Li at the La position (Li_La) in hexagonal La₂O₃ was studied in r2SCAN meta-GGA (remark: this charge state isn't settled), where its distance from the Li atom to its nearest neighbour, O (charge +1) equals 1.98 Å and its displacement of the Li atom from the lattice site (charge +1) equals 0.68 Å.